Simulation summary

Task: estimate the rev-vdW-DF2//r2SCAN+rVV10 result for tetrakis(ethylmethylamido)hafnium adsorbed on a full inhibitor layer of butylphosphonic acid (bound by BuPO3H2 + OH* → PC4H10O3* + H2O; 3.4 per nm²), less one molecule per cell, on non-crystalline SiO2 with 4.1 surface OH groups per square nanometer (A = 1.45 nm² per cell) (remark: not checked against measurements; one patch of a glass that a learned potential made; the slab has a lower form).
Answer: molecular E_ads, negative for exothermic adsorption -1.39 eV

Q: What does rev-vdW-DF2//r2SCAN+rVV10 give for tricarbonyl(trimethylenemethane)ruthenium adsorbed on a full inhibitor layer of butylamine (bound by BuNH2 → C4H11N*; 1.7 per nm²), less one molecule per cell, on amorphous Si3N4 with 4.3 NH2 and 4.3 NH per nm² (1.16 nm² cell) (remark: not checked against measurements; one patch of a glass that a learned potential made; the slab has a lower form)?
A: The molecular E_ads, negative for exothermic adsorption is -0.63 eV.

Task: estimate the optB88-vdW//r2SCAN+rVV10 result for methoxo(methyl)bis(methylcyclopentadienyl)hafnium adsorbed on a full inhibitor layer of butylphosphonic acid (bound by BuPO3H2 → PC4H10O3* + ½ H2; 5.7 per nm²), less one molecule per cell, on pristine Ru(0001) (A = 1.57 nm² per cell) (remark: not checked against measurements; includes a rearrangement of the surface; the reference layer relaxed to a lower form).
Answer: molecular E_ads, negative for exothermic adsorption -1.09 eV

Q: What does optB88-vdW//r2SCAN+rVV10 give for MoF6 adsorbed on amorphous TiO2 with 4.1 OH per nm² (1.46 nm² cell) (remark: not checked against measurements; one patch of a glass that a learned potential made)?
A: The molecular E_ads, negative for exothermic adsorption is -0.77 eV.

Task: estimate the r2SCAN+rVV10 result for tetrakis(dimethylamido)zirconium adsorbed on non-crystalline HfO2 with 6.7 surface OH groups per square nanometer (A = 1.19 nm² per cell) (remark: not checked against measurements; one patch of a glass that a learned potential made).
Answer: molecular E_ads, negative for exothermic adsorption -1.05 eV

Task: estimate the optB88-vdW//r2SCAN+rVV10 result for HfCl4 adsorbed on a full inhibitor layer of methanethiol (bound by MeSH → CH3S* + ½ H2; 8.1 per nm²) on pristine W(110) (A = 1.48 nm² per cell) (remark: not checked against measurements).
Answer: molecular E_ads, negative for exothermic adsorption -0.56 eV

Task: estimate the rev-vdW-DF2//r2SCAN+rVV10 result for tris(dimethylamino)(methyl)silane adsorbed on clean (100)-oriented TiN surface (A = 1.16 nm² per cell) (remark: not checked against measurements).
Answer: molecular E_ads, negative for exothermic adsorption -1.00 eV

Task: estimate the r2SCAN+rVV10 result for Mo(CO)6 adsorbed on a full inhibitor layer of trimethoxy(phenyl)silane (bound by SiPh(OMe)3 → SiC9H13O3* + ½ H2; 1.3 per nm²) on pristine Mo(110) (A = 1.54 nm² per cell) (remark: not checked against measurements).
Answer: molecular E_ads, negative for exothermic adsorption -0.73 eV

Task: estimate the rev-vdW-DF2//r2SCAN+rVV10 result for MoO2Br2 adsorbed on a full inhibitor layer of acetylacetone (enol) (bound by Hacac + OH* → C5H7O2* + H2O; 3.6 per nm²), less one molecule per cell, on non-crystalline Al2O3 with 7.2 surface OH groups per square nanometer (A = 1.11 nm² per cell) (remark: not checked against measurements; one patch of a glass that a learned potential made; the slab has a lower form).
Answer: molecular E_ads, negative for exothermic adsorption -0.80 eV

Q: What does optB88-vdW//r2SCAN+rVV10 give for pyridine adsorbed on non-crystalline Ta2O5 with 4.7 surface OH groups per square nanometer (A = 1.27 nm² per cell) (remark: not checked against measurements; one patch of a glass that a learned potential made; the slab has a lower form)?
A: The molecular E_ads, negative for exothermic adsorption is -1.52 eV.

Q: What does optB88-vdW//r2SCAN+rVV10 give for MoO2Cl2 adsorbed on a full inhibitor layer of ethanol (bound by EtOH → C2H5O* + H*; 5.1 per nm²) on clean C54-TiSi2(001) surface (A = 1.57 nm² per cell) (remark: not checked against measurements; it binds more strongly between the inhibitors; the slab has a lower form)?
A: The molecular E_ads, negative for exothermic adsorption is -0.68 eV.

Q: What does rev-vdW-DF2//r2SCAN+rVV10 give for MoCl5 adsorbed on a full inhibitor layer of acetic acid (bound by AcOH + OH* → C2H3O2* + H2O; 3.8 per nm²) on disordered RuO2/Ru(0001) with 3.8 OH nm⁻², a stand-in for ruthenium's native oxide (A = 1.57 nm² per cell) (remark: not checked against measurements; its electronic state is in doubt; one patch of a glass that a learned potential made)?
A: The molecular E_ads, negative for exothermic adsorption is -1.10 eV.

Task: estimate the r2SCAN+rVV10 result for bis(ethylcyclopentadienyl)ruthenium adsorbed on a full inhibitor layer of butanethiol (bound by BuSH → C4H9S* + ½ H2; 6.1 per nm²) on bare Cu(111) (1.48 nm² cell) (remark: not checked against measurements).
Answer: molecular E_ads, negative for exothermic adsorption -0.45 eV

Task: estimate the rev-vdW-DF2//r2SCAN+rVV10 result for MoO2Cl2 adsorbed on a full inhibitor layer of ethanol (bound by EtOH → C2H5O* + ½ H2; 4.2 per nm²), less one molecule per cell, on bare Pt(111) (1.67 nm² cell) (remark: not checked against measurements).
Answer: molecular E_ads, negative for exothermic adsorption -0.76 eV

Task: estimate the rev-vdW-DF2//r2SCAN+rVV10 result for HfCl4 adsorbed on a full inhibitor layer of trimethoxy(propyl)silane (bound by Si(nPr)(OMe)3 + H* → SiC5H13O2* + CH4O; 2.3 per nm²) on hydroxylated m-ZrO2(-111) surface (4.5 bridging OH/nm²) (A = 1.33 nm² per cell) (remark: not checked against measurements; includes a rearrangement of the surface).
Answer: molecular E_ads, negative for exothermic adsorption -0.32 eV